DFT results

[DD-RSH-CAM] wurtzite-stannite copper cadmium tin sulfide, Cu on the Cd site: transition level above valence band (0/-1) = 0.92 eV, transition level below conduction band (0/-1) = 0.65 eV
[r²SCAN with HSE06 band edges] wadsleyite (magnesium orthosilicate) (Imma, No. 74), H at an interstitial site: transition level above valence band (+1/-1) = 4.62 eV, transition level below conduction band (+1/-1) = 2.01 eV
[r²SCAN+rVV10 with HSE06 band edges] Cd2SeS (P-4m2, No. 115), S on the Cd site: transition level above valence band (-1/-2) = 1.61 eV, transition level below conduction band (-1/-2) = 0.15 eV
[HSE06 hybrid DFT] MgBi2O4 (C2/m, No. 12), H at an interstitial site: transition level above valence band (+1/-1) = 2.95 eV, transition level below conduction band (+1/-1) = 0.28 eV
[HSE06 hybrid DFT] chalcopyrite cadmium germanium phosphide (I-42d, No. 122), Ge-site vacancy (remark: further charges may be stable): transition level above valence band (+2/0) = 0.36 eV, transition level below conduction band (+2/0) = 1.31 eV, transition level above valence band (0/-1) = 1.59 eV, transition level below conduction band (0/-1) = 0.08 eV, transition level above valence band (-1/-2) = 1.59 eV, transition level below conduction band (-1/-2) = 0.08 eV
[r²SCAN with HSE06 band edges] RuYNaH6 (F-43m, No. 216), native Ru interstitial (remark: further charges may be stable): transition level above valence band (+2/+1) = 2.50 eV, transition level below conduction band (+2/+1) = 1.44 eV, transition level above valence band (+1/0) = 2.87 eV, transition level below conduction band (+1/0) = 1.08 eV, transition level above valence band (0/-1) = 3.80 eV, transition level below conduction band (0/-1) = 0.15 eV
[HSE06 hybrid DFT] sodium silicide (C2/c, No. 15), substitutional Ga impurity at the Si site, 8f (0.06, 0.2, 0.69): transition level above valence band (+1/0) = 0.35 eV, transition level below conduction band (+1/0) = 1.33 eV, transition level above valence band (0/-1) = 0.69 eV, transition level below conduction band (0/-1) = 0.99 eV
[HSE06 hybrid DFT] Ca2Mg2GeSi (P4mm), Li on Mg's site: transition level above valence band (0/-1) = 0.01 eV, transition level below conduction band (0/-1) = 0.48 eV
[HSE06 hybrid DFT] scandium tellurate (P4_2/mnm, No. 136), native O interstitial (remark: further charges may be stable): transition level above valence band (0/-2) = 2.69 eV, transition level below conduction band (0/-2) = 1.65 eV
[r²SCAN with HSE06 band edges] Y3LuO6 (C2, No. 5), native Lu interstitial (remark: further charges may be stable): transition level above valence band (+3/+2) = 3.97 eV, transition level below conduction band (+3/+2) = 1.62 eV, transition level above valence band (+2/0) = 4.45 eV, transition level below conduction band (+2/0) = 1.14 eV
[r²SCAN with HSE06 band edges] Cs2PtC2 (P-3m1), interstitial H: transition level above valence band (+1/0) = 0.50 eV, transition level below conduction band (+1/0) = 1.43 eV, transition level above valence band (0/-1) = 1.32 eV, transition level below conduction band (0/-1) = 0.61 eV
[r²SCAN with HSE06 band edges] AGGS (I-4, No. 82), Ag-site vacancy (remark: further charges may be stable): transition level above valence band (0/-1) = 0.47 eV, transition level below conduction band (0/-1) = 2.60 eV